LAK on r²SCAN geometries predicts that a Zn atom (bonded to 4 O; 2.47 Å from the defect) at an O vacancy holding two H (charge +2; as one H on metal and a hydroxyl; the missing O was bonded to 1 In, 1 Ga and 2 Zn; nearest metals Ga at 1.8 Å, Zn at 2.1 Å, In at 2.3 Å, Zn at 2.5 Å and Zn at 3.3 Å) in amorphous InGaZnO4 quenched at 270 K/ps (remark: such values missed their lab check; a learned potential made the glass) has a ⁶⁷Zn quadrupolar coupling constant C_Q of -19.8 MHz.